Simulation summary

In experiments on VN (Fm-3m), the work function is 3.56 eV. With PBEsol, we obtain for the (11-20) WC-type VN surface (5.4 Å thick film) a vacuum work function of 4.14 eV. Calculations on a slab model of the (11-20) surface of As1 P1 (≈9 Å thick, As → Ge substitution at the outermost As sites) with revPBE yield a vacuum work function of 4.65 eV. With PBE, we obtain for the (010) surface of Pt2GeSi (space group P21/m) (3.7 Å film) a vacuum work function of 4.86 eV. With WC, we obtain for a slab model of the (111) surface of Ni1 Ti2 (≈10 Å thick, Ti → Ta substitution at the outermost Ti sites) (remark: doubtful) a vacuum work function of 3.55 eV. Calculations on the (1 1 0) B2 CoAl surface (16.2 Å thick film) with RPBE yield a vacuum work function of 4.77 eV. With PBE, we obtain for a (100) film of ScAg2 (about 7 Å thick, with Au for the outermost Ag) a vacuum work function of 3.85 eV. Calculations on a slab model of the (100) surface of Ba1 Si1 (thickness t ≈ 7 Å) with r2SCAN+D4 yield a vacuum work function of 3.20 eV. With PW91, we obtain for the (11-20) WC-type ZrS surface (space group P-6m2) (6.9 Å thick film) a vacuum work function of 3.03 eV. Measurements on In (I4/mmm) find a work function of 4.09 eV (polycrystal, photoelectric effect). With PBEsol, we obtain for the (1 1 1) In surface (space group Im-3m) (20.4 Å thick film) a vacuum work function of 3.95 eV. With PBEsol, we obtain for the (1 1 0) C2 Hf2 O1 Ti1 surface (space group I4/mmm) (4.5 Å thick film) a vacuum work function of 2.81 eV. Calculations on the (10-10) Cr1 Mo3 N4 surface (space group P-3m1) (9.8 Å thick film) with PBE (remark: doubtful) yield a vacuum work function of 4.73 eV. With PBEsol, we obtain for the (100) surface of orthorhombic NiGe (space group Pnma) (5.3 Å film) a vacuum work function of 4.54 eV. Calculations on the (0 1 0) ordered Ta₀.₅Nb₀.₅P surface (space group Imm2) (8.3 Å thick film) with PBE yield a vacuum work function of 4.86 eV. With LDA, we obtain for the (0 0 1) Ge2 Ni1 Pd2 Ru1 surface (space group P-4m2) (19.5 Å thick film) a vacuum work function of 4.85 eV. Calculations on a free-standing 2D crystal of Hf1 S1 Te1 (space group P3m1) (1L) with PBE yield a vacuum work function of 4.48 eV. Calculations on the (1 0 0) D022 TaPd₃ surface (7.9 Å thick film) with PBE yield a vacuum work function of 4.69 eV. Measurements on Pd (Fm-3m) find a work function of 5.1 eV. Calculations on the (001) surface of Pd (space group Fm-3m) (5.9 Å film) with PBE yield a vacuum work function of 5.10 eV. Calculations on a sheet of 2H-NbS2 (space group P63/mmc) (5 layers) with LDA yield a vacuum work function of 6.33 eV. With PBE, we obtain for the (100) surface of CrTaO4 (space group Cmmm) (13.0 Å film) a vacuum work function of 5.01 eV. With PBE, we obtain for the (010) surface of In2AsSb (space group Cm) (11.4 Å film) a vacuum work function of 4.28 eV. Calculations on the (1 1 0) Heusler LaCu₂In surface (9.6 Å thick film) with r2SCAN yield a vacuum work function of 2.95 eV. Calculations on a slab model of the (010) surface of Co1 Te2 (≈9 Å thick, Te → S substitution at the outermost Te sites) with PBE yield a vacuum work function of 5.00 eV. Calculations on the (1 0 1) Au1 Tl2 surface (space group I4/mcm) (4.4 Å thick film) with PBEsol yield a vacuum work function of 3.76 eV. With PBEsol, we obtain for the (001) surface of Cu2MnSn (space group Cmcm) (8.6 Å film) a vacuum work function of 4.39 eV.